First-principles data

With r2SCAN+rVV10, we obtain for an F atom (bonded to W; one of 6 alike) of intact adsorbed WF6 on (111) facet of MgO, hydroxylated to 13.1 bridging OH per nm² (adsorbed at a surface density of 1.09 × 10¹⁴ per cm²) (remark: at best metastable, as a reacted form is lower; a bond of the surface opens) an interatomic distance between bonded F and W atoms of 1.87 Å and a height above the topmost non-hydrogen atom of the adsorbate-free surface of 4.0 Å.